1. monoclinic zirconia in P2₁/c, Si-C pair (Si_Zr–C_O), charge -1, spin 1/2, on the O site with 4 Zr at a mean 2.21 Å, about C1 symmetry, nucleus: Zr with 6 O at 2.04 to 2.30 Å and 1 C at 2.38 Å, 2.38 Å from the atom with the most spin: r2SCAN on HSE06 geometries (remark: this charge is never the stable one) quadrupole coupling eQVzz/h of ⁹¹Zr -29.0 MHz, net spin on the atom (in its Voronoi cell) 0.059 electrons